Simulation summary

Li2HgSiS2Se2 in Fmm2 by r2SCAN+SOC => me* 0.23 m_e
CdSr2O3 in I4/mmm, No. 139 by r2SCAN => me* 0.34 m_e
Cu2CdSiSe2Te2 in Fmm2 by MGGAC (remark: doubtful) => me* 0.28 m_e
MgHgO2 in R-3m by rev-vdW-DF2 => me* 0.45 m_e
Sc2CaSrN2O2 in Pm, No. 6 by rVV10 => me* 0.47 m_e
Sn4Cs4BrCl11 in Pm, No. 6 by HSE06 => me* 0.90 m_e
LiNa3B2F10 in C2/m, No. 12 by r2SCAN+D3(BJ) => me* 0.65 m_e
trigonal potassium hexahydridosilicate by LDA => me* 0.42 m_e
SnSrS2 in R-3m, No. 166 by r2SCAN => me* 0.29 m_e
GaLi2BO4 in I-4, No. 82 by r2SCAN => me* 0.54 m_e
Be2Pb4S3Se3 in C2/m, No. 12 by PBEsol (remark: doubtful: the gap is so narrow that the bands may be inverted) => me* 0.21 m_e
GaB2P3 in P3m1 by r2SCAN => me* 0.33 m_e
In5AlP4As2 in P3m1 by PBEsol (remark: doubtful: the gap is so narrow that the bands may be inverted) => me* 0.04 m_e
barium gallate in P2_1, No. 4 by r2SCAN+D4 => me* 0.38 m_e
Zn6HgCdTe8 in P3m1, No. 156 by AK13 => me* 0.18 m_e
AlBaSiN3 in P2_1, No. 4 by PBEsol => me* 0.54 m_e
CoC2N2S2 in P-1, No. 2 by HSE06 => me* 1.67 m_e
AlGaLi2O4 in I-4, No. 82 by r2SCAN => me* 0.45 m_e
LiScO2 in P6_3/mmc, No. 194 by PBEsol => me* 0.56 m_e
NbTaNa2O6 in Imm2, No. 44 by r2SCAN => me* 0.49 m_e
Ge4MgSSe4 in R3m by rVV10 => me* 0.24 m_e
MgCs2Br4 in I4/mmm, No. 139 by vdW-DF-C09 => me* 0.37 m_e
lutetium tantalate in I4_1/a, No. 88 by r2SCAN (remark: doubtful) => me* 2.03 m_e
Pb3SrS4 in Pm-3m, No. 221 by r2SCAN => me* 0.18 m_e